Simulation summary

2H-molybdenum diselenide [P63/mmc, No. 194] was studied in r²SCAN+rVV10, where its exfoliation energy equals 22.8 meV/Å².

Within PBEsol, KScSe2 [R-3m, No. 166] is found to have a formation energy of -1.64 eV/atom.

Within r2SCAN, BaSrHf2O6 [Imm2, No. 44] is found to have an electronic permittivity of 4.21, a lowest optical vibration at Γ of 24 cm⁻¹, a highest vibration at Γ, with the longitudinal shift of 817 cm⁻¹ and a mean frequency of the polar vibrations of 33 cm⁻¹.

Ag2InGaS4 [I-4] (element: Ag) was studied in a learned potential, harmonic, on a structure that the potential relaxed and DFT didn't, where its lowest optical phonon at Γ (negative if imaginary) by a learned potential equals 32 cm⁻¹, its highest phonon at Γ without the LO shift by a learned potential equals 361 cm⁻¹, its lowest phonon among the waves that double the cell (negative if imaginary) by a learned potential equals 31 cm⁻¹, its most imaginary phonon (negative, or 0 if there is none) by a learned potential equals 0 cm⁻¹, its top of the phonon spectrum by a learned potential equals 390 cm⁻¹ and its mean phonon frequency by a learned potential equals 192 cm⁻¹.

Within PBEsol, LiCaGe2 [Pnma, No. 62] is found to have a lowest plasma frequency of any direction of 2.25 eV, a highest plasma frequency of any direction of 3.63 eV, a root-mean-square Fermi velocity of 4.46 10⁵ m/s, a resistivity times mean free path of 27.9 10⁻¹⁶ Ω m², a resistivity times mean free path, along the best axis of 17.9 10⁻¹⁶ Ω m² and a resistivity times mean free path, along the worst axis of 44.1 10⁻¹⁶ Ω m².

KAlH2F2 [P4/mmm, No. 123] was studied in r²SCAN+rVV10, where its volume equals 12.8 Å³/atom.

Within r²SCAN+rVV10, ScHfTe4I [Pmm2, No. 25] is found to have a net magnetic moment of 0.00 μB/atom.

Within r2SCAN, Mg2Rh3Al2 [P4/mmm, No. 123] is found to have a formation energy of -0.87 eV/atom.